Computed values

Measurements on unstrained GeSe (orthorhombic, Pnma) find a band gap of 1.1 eV (indirect). At the r2SCAN+rVV10 level, orthorhombic GeSe (space group Pmma, #51) (at the lattice parameters of GeS) shows a computed E_g of 0.00 eV.